compound & method & remark & result \\
\hline
ZnSe/Zn0.6875Cd0.3125S0.375Se0.625 on ZnSe(001) & HSE06 + spin-orbit coupling & - & conduction band offset ΔE_c (positive if lower in ZnSe) -0.314 eV; valence band offset ΔE_v (positive if lower in Zn0.6875Cd0.3125S0.375Se0.625) 0.145 eV; computed bandgap of ZnSe 2.323 eV; computed bandgap of Zn0.6875Cd0.3125S0.375Se0.625 2.154 eV \\
β-In0.25Ga1.75O3/β-Ga2O3 on β-In0.25Ga1.75O3(−201) & a dielectric-dependent hybrid + spin-orbit coupling & - & conduction band offset ΔE_c (positive if lower in β-In0.25Ga1.75O3) -0.011 eV; computed bandgap of β-In0.25Ga1.75O3 4.757 eV; computed bandgap of β-Ga2O3 4.803 eV \\
AlxGa1−xAs (x = 0.5625)/AlP heterojunction, strained to GaAs0.75P0.25 (001) & HSE06 + spin-orbit coupling & - & conduction band offset ΔE_c (positive if lower in Al0.5625Ga0.4375As) -0.594 eV; valence band offset ΔE_v (positive if lower in AlP) 0.715 eV; computed bandgap of Al0.5625Ga0.4375As 1.867 eV; computed bandgap of AlP 1.988 eV \\
In0.1875Al0.1875Ga0.625N/GaN heterojunction, strained to GaN (10−10) & HSE06 + spin-orbit coupling & - & conduction band offset ΔE_c (positive if lower in In0.1875Al0.1875Ga0.625N) 0.262 eV; computed bandgap of In0.1875Al0.1875Ga0.625N 2.969 eV; computed bandgap of GaN 3.222 eV \\
Al0.25Ga0.75As0.125Sb0.875/In0.8125Ga0.1875As0.625Sb0.375 heterojunction, strained to GaSb (001) & HSE06 + spin-orbit coupling & - & conduction band offset ΔE_c (positive if lower in Al0.25Ga0.75As0.125Sb0.875) -0.769 eV; valence band offset ΔE_v (positive if lower in In0.8125Ga0.1875As0.625Sb0.375) 0.093 eV; computed bandgap of Al0.25Ga0.75As0.125Sb0.875 0.796 eV; computed bandgap of In0.8125Ga0.1875As0.625Sb0.375 0.120 eV \\
LaxBi1−xAlO3 (x = 0.5)/LaAlO3 heterojunction, strained to LaAlO3 (001) & a dielectric-dependent hybrid + spin-orbit coupling & this method failed a lab check: barrier for electrons & conduction band offset ΔE_c (positive if lower in La0.5Bi0.5AlO3) 1.067 eV \\
AlAs0.125P0.875/Al0.6875Ga0.3125P on GaP(110) & HSE06 + spin-orbit coupling & - & conduction band offset ΔE_c (positive if lower in AlAs0.125P0.875) 0.196 eV; valence band offset ΔE_v (positive if lower in Al0.6875Ga0.3125P) -0.051 eV; computed bandgap of AlAs0.125P0.875 2.050 eV; computed bandgap of Al0.6875Ga0.3125P 2.195 eV \\
MgS0.3125Se0.5625Te0.125/InP heterojunction, strained to InP (110) & HSE06 + spin-orbit coupling & this method failed a lab check: barrier for electrons & conduction band offset ΔE_c (positive if lower in MgS0.3125Se0.5625Te0.125) -0.745 eV \\
AlxGa1−xAs (x = 0.3125)/Zn0.5Cd0.5S0.5625Se0.4375 heterojunction, strained to GaAs (110) & HSE06 + spin-orbit coupling & this method failed a lab check: barrier for electrons & conduction band offset ΔE_c (positive if lower in Al0.3125Ga0.6875As) -0.588 eV \\
β-Al0.5In0.5GaO3/β-Al0.25Ga1.75O3 on β-Ga2O3(001) & a dielectric-dependent hybrid + spin-orbit coupling & - & conduction band offset ΔE_c (positive if lower in β-Al0.5In0.5GaO3) 0.221 eV; computed bandgap of β-Al0.5In0.5GaO3 4.815 eV; computed bandgap of β-Al0.25Ga1.75O3 5.231 eV \\
Hg0.25Zn0.75Se0.9375Te0.0625/Cd0.125Mg0.875Se0.9375Te0.0625 heterojunction, strained to InP (110) & HSE06 + spin-orbit coupling & - & conduction band offset ΔE_c (positive if lower in Hg0.25Zn0.75Se0.9375Te0.0625) 0.939 eV; valence band offset ΔE_v (positive if lower in Cd0.125Mg0.875Se0.9375Te0.0625) 0.737 eV; computed bandgap of Hg0.25Zn0.75Se0.9375Te0.0625 1.262 eV; computed bandgap of Cd0.125Mg0.875Se0.9375Te0.0625 2.937 eV \\
AlN/Al0.5Ga0.5N on Al0.5Ga0.5N(10−10) & HSE06 + spin-orbit coupling & - & conduction band offset ΔE_c (positive if lower in AlN) -0.678 eV; computed bandgap of AlN 5.472 eV; computed bandgap of Al0.5Ga0.5N 4.316 eV \\
InP/ZnS1−xTex (x = 0.75) heterojunction, strained to InP (110) & HSE06 + spin-orbit coupling & this method failed a lab check: barrier for electrons & conduction band offset ΔE_c (positive if lower in InP) 0.642 eV \\
Hg0.3125Zn0.6875S/Ge on Ge(110) & HSE06 + spin-orbit coupling & this method failed a lab check: barrier for electrons & conduction band offset ΔE_c (positive if lower in Hg0.3125Zn0.6875S) 0.420 eV \\
GaAs1−xPx (x = 0.875)/AlP heterojunction, strained to GaAs0.1875P0.8125 (001) & HSE06 + spin-orbit coupling & - & conduction band offset ΔE_c (positive if lower in GaAs0.125P0.875) -0.586 eV; valence band offset ΔE_v (positive if lower in AlP) 0.698 eV; computed bandgap of GaAs0.125P0.875 2.117 eV; computed bandgap of AlP 2.229 eV \\
In0.3125Al0.6875As0.25Sb0.75/GaSb heterojunction, strained to GaSb (001) & HSE06 + spin-orbit coupling & - & conduction band offset ΔE_c (positive if lower in In0.3125Al0.6875As0.25Sb0.75) -0.339 eV; valence band offset ΔE_v (positive if lower in GaSb) -0.364 eV; computed bandgap of In0.3125Al0.6875As0.25Sb0.75 1.292 eV; computed bandgap of GaSb 0.589 eV \\